compound, symmetry, functional, remark, compression modulus [GPa]
Co6Ga5Ge, "Cmmm, no. 65", PET-OMat-S (machine-learned potential), -, 166
BeCuSeTe, "Cc, no. 9", PET-MAD-S 1.6 (machine-learned potential), -, 61
Cs2InBr5, "P4/mmm, no. 123", PET-MAD-S 1.6 (machine-learned potential), -, 12
Zr3TiMo4Ge4, "Pm, no. 6", PET-OMat-S (machine-learned potential), -, 163
PtPd4Ni4, "I4/mmm, no. 139", DFT-PBEsol, -, 217
Sr3CaHf4Sb8, "R-3m, no. 166", PET-OMat-S (machine-learned potential), -, 52
MgHg2Te3, Imm2, DFT-PBEsol, -, 40
Bi2Te2O, "C2/m, no. 12", r2SCAN+D3(BJ), -, 35
K3AgAu2As2, "C2/m, no. 12", PET-OMat-S (machine-learned potential), -, 20
Hf2TiIrO8, Cmm2, DFT-PBEsol, doubtful, 239
Ti6W3Co2Ni, "Cmmm, no. 65", PET-OMat-S (machine-learned potential), -, 171
Ru4Pt3, I4/mmm, PET-MAD-S 1.6 (machine-learned potential), -, 265
CrNi5Zn4, "P4/mmm, no. 123", MACE-MPA-0 (machine-learned potential), -, 153
La3Ni2Ge2, "Immm, no. 71", DFT-PBEsol, -, 72
Sc2Se2Te, "Immm, no. 71", SG4, -, 45
Ti2V2C3N, "R-3m, no. 166", SevenNet-l3i5 (machine-learned potential), -, 290